DFT results

GeSi4C5 (No. 44) | r²SCAN (remark: doubtful) | direction-averaged hole mass mh (harmonic mean) 0.521 m0
Ba3SrSn2O8 (Amm2) | GGA-PBEsol (remark: doubtful) | direction-averaged hole mass mh (harmonic mean) 1.417 m0
rock-salt CaS (No. 225), (001) biaxial strain, ε = -0.75% | r²SCAN | direction-averaged hole mass mh (harmonic mean) 0.520 m0
wolframite-type ScNbO4 (P2/c), +2% biaxial strain in the (001) plane | r²SCAN | direction-averaged hole mass mh (harmonic mean) 2.475 m0 | strain energy per atom 7.950 meV per atom | mean in-plane stress σ∥ (positive = tensile) 5.609 GPa
Bi4Te3Se3, isolated sheet, under an in-plane biaxial strain of +1.5% | GGA-PBE | direction-averaged hole mass mh (harmonic mean) 1.442 m0
WMoS3Se (P3m1), +2% biaxial strain in the (0001) plane | PBE+D3(BJ) | direction-averaged hole mass mh (harmonic mean) 0.647 m0 | strain energy per atom 11.85 meV per atom | mean in-plane stress σ∥ (positive = tensile) 5.121 GPa
CdSiO3 (R32), on the lattice of ZnSiO3 | r²SCAN | direction-averaged hole mass mh (harmonic mean) 1.184 m0
GeSi2 (P-3m1), +1% biaxial strain in the (0001) plane | GGA-PBEsol | direction-averaged hole mass mh (harmonic mean) 0.215 m0 | strain energy per atom 2.523 meV per atom | mean in-plane stress σ∥ (positive = tensile) 1.973 GPa
Cd4SSeTe2 (Pm), at 1.5 GPa | PBE+D3 (remark: doubtful) | direction-averaged hole mass mh (harmonic mean) 0.147 m0
La2Y2Lu2O9 (P3m1), +2.4% uniaxial strain along [0001] | r²SCAN (remark: doubtful) | direction-averaged hole mass mh (harmonic mean) 4.284 m0
LiMoP2O8 (No. 14) | GGA-PBE (remark: doubtful: the gap is so narrow that the bands may be inverted) | direction-averaged hole mass mh (harmonic mean) 2.533 m0
Sr2ZrHfO6 (I4/m) | GGA-PBEsol (remark: doubtful) | direction-averaged hole mass mh (harmonic mean) 2.323 m0
Mg2CdSnO4 (No. 6), at 4 GPa | rev-vdW-DF2 (remark: doubtful: the cells may differ in a second way, such as a distortion that only some of them made, so their differences needn't come from the stated change) | direction-averaged hole mass mh (harmonic mean) 0.679 m0
SrPbZr2O6 (P4/mmm), on the lattice of SrPbTi2O6 | r²SCAN (remark: doubtful) | direction-averaged hole mass mh (harmonic mean) 0.671 m0
Ta2O5 (No. 59), (100) biaxial strain, ε = -0.5% | GGA-PBE | direction-averaged hole mass mh (harmonic mean) 2.075 m0
ZrBr4 (No. 13) | GLLB-SC (remark: doubtful) | direction-averaged hole mass mh (harmonic mean) 1.282 m0
wurtzite AlSb (P63mc), +2.25% biaxial strain in the (0001) plane, other dimensions held | PBE+D3 | direction-averaged hole mass mh (harmonic mean) 0.184 m0 [measured: unstrained AlSb (zincblende, F-43m): hole mass 0.4 m_e (300 K)]
Cu3TeS3Cl (No. 160), (11-20) biaxial strain, ε = +0.5% | LDA | direction-averaged hole mass mh (harmonic mean) 0.877 m0
Mo2SeS3, isolated sheet, -1.6% uniaxial strain along the shortest lattice vector | PW91 | direction-averaged hole mass mh (harmonic mean) 0.617 m0
rhombohedral Al4C3 | r²SCAN | direction-averaged hole mass mh (harmonic mean) 0.751 m0
Ti3SiO8 (C2/m), -0.8% biaxial strain in the (001) plane | GGA-PBE | direction-averaged hole mass mh (harmonic mean) 2.674 m0 | strain energy per atom 1.532 meV per atom | mean in-plane stress σ∥ (positive = tensile) -2.858 GPa
Y2ScAlN4 (No. 10) | GGA-PBE (remark: doubtful: the gap is so narrow that the bands may be inverted) | direction-averaged hole mass mh (harmonic mean) 0.340 m0
MgP2O6 (P42/mnm) | GGA-PBE | direction-averaged hole mass mh (harmonic mean) 1.782 m0
Zr2S3Se, isolated sheet | GGA-PBEsol | direction-averaged hole mass mh (harmonic mean) 0.208 m0